Simulation summary

According to rSCAN, a neutral missing zinc atom (site 2 of 2) in Zn2Rh4HfMg (P4/mmm) (supercell of 32 atoms) has a DOS within ~0.4 eV of E_F of 0.437 states/eV per atom.